Simulation summary

| Crystal | Space group | Case | Functional | Density of states within about 0.2 eV of the Fermi level [states/eV per atom] |
|---|---|---|---|---|
| CdSiSeTe2 | R3m | sheet, 2 layers | rev-vdW-DF2 | 0.394 |